* amorphous Ga-Zn oxide (Ga:Zn = 5:1), O atom (bonded to 2 Ga and 1 Zn; 2.59 Å from the defect) at interstitial H (charge -1; as H on metal; nearest metals Zn at 1.7 Å, Ga at 1.7 Å, Ga at 2.6 Å, Ga at 2.6 Å and Ga at 3.3 Å): r2SCAN meta-GGA (remark: not checked against measurements; a learned potential made the glass; usually not the lowest form at this charge; without the cell's charged background, about 0.2 eV higher per unit of positive charge; with the core hole its sign may differ) initial-state O 1s binding-energy shift (relative to its element's mean in the defect-free film) -0.05 eV, initial-state O 1s binding-energy shift (relative to the same atom without the defect) -0.28 eV
* amorphous In-Zn oxide (In:Zn = 5:1), O atom (bonded to 3 In and 1 Zn; 2.71 Å from the defect) at an O vacancy holding one H (charge +1; as H on metal; the missing O was bonded to 3 In; nearest metals In at 2.0 Å, In at 2.3 Å, In at 2.3 Å, Zn at 3.0 Å and In at 3.4 Å): r2SCAN meta-GGA (remark: not checked against measurements; a learned potential made the glass; without the cell's charged background, about 0.2 eV higher per unit of positive charge; with the core hole its sign may differ) initial-state O 1s binding-energy shift (relative to its element's mean in the defect-free film) 0.35 eV, initial-state O 1s binding-energy shift (relative to the same atom without the defect) 0.32 eV